First-principles data

1. As vacancy complexed with 2 H near the Al2O3/Ga-terminated GaAs(001) heterointerface, 1.7 Å from interface 1 into the GaAs, whose upper (001) face is cation-terminated and abuts Al2O3: HSE (remark: one site in one model; one charge is only metastable; the passivant doesn't stay bonded at the defect; the defect moves or rebonds away from this site; includes a wider rearrangement of the stack; its depth differs with its charge; this method missed its lab check) (+3/+1) charge transition level above the VBM of GaAs -0.46 eV, (+2/+1) charge transition level above the VBM of GaAs -1.43 eV